[rev-vdW-DF2] Ga2O3(010) (β phase, clean surface), band of the symmetric Mo-O stretch of O bonded to Ga and Mo (mixed with the Ga-O stretch of O bonded to Ga and Mo; one mode per cell) at the reacting site after the step MoO2Cl2 → MoO2Cl* + Cl*, A_cell = 1.4 nm² (remark: not checked against measurements; other bonds also changed, which the equation doesn't show; the product may have lower forms): infrared band strength per cell for out-of-plane polarisation = 53 km/mol
[HSE06] alpha-Al2O3 (space group R-3c), Mg on Al's site next to Zr on Al's site, charge -1, spin 1/2, about C1 symmetry, nucleus: Al with 6 O at 1.78 to 2.00 Å, 3.62 Å from the atom with the most spin (remark: the isotropic part lacks core polarization): ²⁷Al isotropic hyperfine coupling constant = 25.1 MHz, b(²⁷Al) = (A∥ − A_iso)/2 = 1.17 MHz
[r2SCAN ΔSCF on r2SCAN+rVV10 geometries] (-111) face of monoclinic-phase HfO2 hydroxylated to 2.3 terminal and 2.3 bridging OH nm⁻² with 2.3 coadsorbed H2O nm⁻², C atom (in C5H5Mg; bonded to H, 2 C and Mg; one of 5 alike) of the adsorbed product of the step O-H* + MgCp2 → O-Mg(C5H5)* + CpH, 0.76 nm⁻² coverage (remark: its lab check passed, but had no case like this; the product may have lower forms): C 1s BE (vs. E_vac of the adsorbate-free surface, one-point calibration to experiment) = 288.85 eV
[harmonic transition-state theory on optB88-vdW//rev-vdW-DF2] reaction AlH3(N(CH3)3)* → AlH2(N(CH3)3)* + H* on Al-terminated Al3Ti(110) precovered with 7.1 CH3 per nm², lateral cell area: 1.4 nm² (remark: the same calculation in rev-vdW-DF2 missed its lab check on clean surfaces' barriers; the layer has a lower arrangement that the search missed; the layer rearranges into a higher form than its reference, and a lower one may exist; the search may have missed a lower arrangement of the layer; the layer is metastable; may be too fast, as any rise to the separated fragments isn't counted): log₁₀ of the reaction probability per gas-surface collision at 300 °C, without blocking by the layer = -1.1
[r2SCAN with HSE06 band edges] Aurivillius-phase SBT (space group No. 36), point defect Ir_{Sr} (remark: such peaks were too low in GaN): luminescence band maximum for radiative capture of an electron by the defect with charge +2 = 1.01 eV
[HSE06] SiO2 film on the Si(110) substrate, Si atom (bonded to 1 F at 1.60 Å and 3 Si at 2.34 to 2.36 Å; bonded to the added F; 0.8 Å into the Si from the interface) at a Si dangling bond (backed by three Si, a centre of the Pb family) with added F (charge 0; 0.1 Å into the Si from the interface) in a stack (remark: one small model of the interface): ground-state Si partial charge from intrinsic atomic orbitals = 0.54 e
[HSE06 on r2SCAN+rVV10 geometries] bilayer of α-In2Se3-type Al2Te3 (fourfold side down) on α-In2Se3-type Al2Te3 (fourfold side up) in AcBbA BaAcB stacking, stacking listed bottom to top, anions in uppercase (remark: not checked against measurements): computed bandgap = 1.34 eV
[HSE06 on r2SCAN geometries] an extra Rh atom in amorphous Nb2O5, charge +2, Fermi level at mid-gap, mean over cells' lowest sites (remark: not checked against measurements; a learned potential made the glass): solution energy relative to a free Rh atom = -4.72 eV
[r2SCAN+rVV10] Si-rich a-SiN:H with 13 at.% H (Si52N56H16 model), reaction Si-N + HBr → Si-Br + H-N of one molecule with one Si-N bond, at one 1.73 Å bond picked as typical, with the attacked Si bonded to 1 H and 3 N, and the leaving N to 1 H and 2 Si at angles of 107° and 149° to the bond, before the molecule comes (remark: the glass is a bond-switching model): net Bader charge of the silicon atom under attack = 3.01 e, Bader charge of the leaving nitrogen = -1.95 e
[binary-encounter-Bethe (BEB) theory on G0W0 levels//ωB97X-D3(BJ)] gaseous BCl2I, name: dichloroiodoborane (remark: this method missed its lab check): maximum total EI cross section = 13.6 Å²
[r2SCAN] PtAl2 (space group Fm-3m), fluorite-type structure, in biaxial tension in (110), equal strains in the plane, free along its normal (remark: not checked against measurements; in r2SCAN an instability sets in before the peak): ideal biaxial tensile strength σid (first peak in true stress) = 5.46 GPa, biaxial engineering strain at peak stress = 5 %, ideal-strength-to-biaxial-modulus ratio = 0.028
[LAK with a full core hole on r2SCAN geometries] amorphous gallium zinc oxide with an atomic Ga:Zn ratio of 1:5, O atom (of a hydroxyl; neighbours Zn at 1.98 Å (which has 4 O), Zn at 2.02 Å (4 O), Zn at 2.03 Å (4 O); H at 1.008 Å; 1.01 Å from the defect) at interstitial H (charge +1; as a hydroxyl; nearest metals Zn at 2.4 Å, Zn at 2.5 Å, Zn at 2.5 Å, Zn at 2.6 Å and Zn at 2.6 Å) (remark: such values missed their lab check; a learned potential made the glass): O K-edge absorption onset shift relative to the same atom without the defect = 2.19 eV, O K-edge absorption centroid shift relative to the same atom without the defect = 1.03 eV
[LDA] anatase TiO2 with 1 Bi for Ti and 1 Ta for Ti in 16 formula units, lowest arrangement found, stress-free, space group P1 (remark: not checked against measurements): computed bandgap = 1.10 eV
[rev-vdW-DF2] Al(CH3)3I on the (101) face of Al/Cu-terminated θ-CuAl2 (remark: this method missed its lab check): formation energy (reference phases: Al(s), CH4(g), HI(g), H2(g)) = -0.21 eV
[r2SCAN+rVV10] (Bi, Na) co-doped CaTiO3 perovskite (1 Bi and 1 Na on Ca sites per 8 f.u.), cell relaxed to zero stress, most favorable configuration found, in space group Pm (remark: not checked against measurements): effective coordination number (ECN) of bismuth = 7.8, maximum atomic displacement of Bi relative to its ideal position = 0.31 Å, average bond length at the Na sites = 2.504 Å, minimum first-shell bond length R_min of Na = 2.315 Å, effective coordination number (ECN) of sodium = 7.3, maximum atomic displacement of Na relative to its ideal position = 0.11 Å
[r2SCAN on HSE06 geometries] β-trisilicon tetranitride, C_{Si}-Mg_{Si} associate, charge -1, spin 1/2, about C1 symmetry, nucleus: Si with 4 N at 1.70 to 1.75 Å, 1.7 Å from the atom with the most spin (remark: the isotropic part lacks core polarization): ²⁹Si isotropic hyperfine coupling constant = 26.7 MHz, anisotropic ²⁹Si hyperfine constant b (A∥ = a + 2b) = -0.98 MHz